Simulation summary

According to PET-MAD-S 1.6 (machine-learned potential), Zn$_{4}$Zr$_{5}$Sc [P4/mmm, no. 123] (remark: doubtful: it relaxed to a cell whose proportions differ from the given one's by over 8%; without LO-TO splitting) has an ω$_{max}$(Γ) of 190 cm-1. According to TASK, the Al$_{2}$Ru$_{3}$W(101) surface [P4/mmm, no. 123] (11.4 Å thick) has a calculated band gap of 0.00 eV. At the PET-OMat-S (machine-learned potential) level, the $\mathrm{V_{Ni}}^{0}$ defect (10-fold site) in Ni$_{9}$Nb$_{2}$La [C2/m, no. 12] (supercell size: 36 atoms, reference: pure elements) shows an energy of formation of 1.79 eV. According to DFT-r2SCAN, the $\mathrm{Co_{Ni}}^{0}$ defect in NiCo$_{2}$Ta [P4/mmm, no. 123] (supercell size: 32 atoms) has a mean radial shift ⟨Δr⟩ of the defect's first neighbours (negative if inward) of -0.004 Å and a maximum host-atom displacement Δr$_{max}$ of 0.027 Å. According to DFT-HSE06, the (110) surface of YSc4Pd5 [P4/mmm] (7.0 Å film) (remark: doubtful: it includes the strain energy of another functional's geometry) has a surface energy γ of 1.18 J m⁻². According to DFT-r2SCAN, a neutral Sb vacancy (site 1 of 4) in In5AsSb4 [Cm] (30-atom cell, from the pure elements) (remark: doubtful) has an energy of formation of 2.50 eV. According to r2SCAN+rVV10, GaB$_{3}$N$_{3}$P [P3m1, no. 156] (remark: doubtful) has an effective mass of electrons of 0.48 m_0. According to DFT (LDA), the BiTi$_{2}$(100) surface [I4/mmm, no. 139] (4.1 Å thick) (remark: doubtful: it includes the strain energy of another functional's geometry) has a surface energy γ of 1.50 J m⁻². At the DFT-HSE06 level, the $\mathrm{W_{Cd}}$ defect in chalcopyrite cadmium silicon arsenide [I-42d, no. 122] (1-in-8 replacement) (remark: doubtful) shows a calculated maximum gap around the Fermi energy of 0.850 eV. When undoped CdSiAs2 (chalcopyrite, I-42d) is measured, the band gap is 1.55 eV (298 K, direct). According to DFT-HSE06, the $\mathrm{V_{Y}}^{0}$ defect in AlSc$_{2}$YC [P4/mmm, no. 123] (supercell size: 30 atoms, reference: pure elements) (remark: doubtful: it includes the strain energy of another functional's geometry) has an energy of formation of 5.03 eV. According to DFT-HSE06, the CuPd$_{2}$Sc$_{3}$(110) surface [P4/mmm, no. 123] (9.2 Å thick) (remark: doubtful: it includes the strain energy of another functional's geometry) has a surface energy γ of 1.30 J m⁻². At the r2SCAN+D3(BJ) level, the $\mathrm{Cl_{C}}$ defect in aluminum tetraoxycarbide [Cmc2$_{1}$, no. 36] (1-in-4 replacement) shows a total spin moment m$_{s}$ of the cell of 1 Bohr magnetons and a maximum local spin moment of 0.054 Bohr magnetons. According to DFT-r2SCAN, CdZn$_{5}$Mg$_{3}$Se$_{9}$ [P31m, no. 157] has a volume per atom of 24.5 Å^3/atom. At the DFT-HSE06 level, the Al$_{4}$GaN$_{5}$(001) surface [Immm, no. 71] (7.2 Å thick) shows a conduction band minimum below the vacuum level of 3.38 eV. At the DFT-r2SCAN level, the $\mathrm{Fe_{Cu}}$ defect in ZnCuHf$_{4}$ [P4/mmm, no. 123] (1-in-4 replacement) shows a unit-cell parameter a of 3.179 Å, a unit cell dimension c of 11.19 Å, a mean dopant–neighbour distance over the 12 closest atoms of 2.919 Å and a volume change per atom of -0.529 %. According to DFT-r2SCAN, the $\mathrm{Ge_{Ga}}$ defect in GaV$_{3}$C$_{2}$ [P6$_{3}$/mmc, no. 194] (1-in-8 replacement) has a mean density of states in a window of roughly ±0.4 eV centred on E$_{F}$ of 0.536 states/eV per atom.